DFT results

## C4H12Cu3N20 (P-1)
r²SCAN+rVV10 results
net magnetization: 0.08 μB/atom

## La3(SeO3)4F (#186)
DFT-r2SCAN results
dNN(Se–O): 1.70 Å
dNN(La–F): 2.45 Å